First-principles data

formula, symmetry, theory, remark, hole effective mass (harmonic mean over directions) [m0]
Cl8I3Sb, P-1, LDA, doubtful, 1.771